Computed values

An O atom (bonded to 2 Ga and 1 Zn; 3.92 Å from the defect) at interstitial H (charge -1; as a hydroxyl; nearest metals Ga at 2.2 Å, Zn at 2.4 Å, Ga at 2.4 Å, In at 2.9 Å and Ga at 3.0 Å) in amorphous InGaZnO4 was studied in r2SCAN meta-GGA (remark: such values missed their lab check; a learned potential made the glass; metals trap two of the electrons, and in HSE06 such forms are almost never as stable as charge +1; includes a lasting rearrangement of the glass), where its quadrupole coupling C_Q of ¹⁷O equals 5.43 MHz and its field-gradient asymmetry η equals 0.23.